Simulation summary

Crystal  Symmetry  Case  Method  Remark  Result
MnSrAs  P4/nmm  -  r2SCAN+D3(BJ)  not the ground state; doubtful: it relaxed to a cell whose proportions differ from the given one's by over 8%  wavenumber of the lowest-lying optical phonon at the Brillouin zone centre (negative if imaginary) 80.07 cm-1
NbTlNa2O4  I-42m  biaxially strained by -3% in the (001) plane  GGA-PBEsol  without LO-TO splitting  highest-frequency Γ mode without LO–TO splitting 801 cm-1
MoSTe  C2/m  -  rVV10  -  density of states within about 0.2 eV of the Fermi energy 0.400 states/eV per atom
PtPd2V  P4/mmm  biaxially strained by -0.8% in the (100) plane  rSCAN  -  theoretical band gap 0.0 eV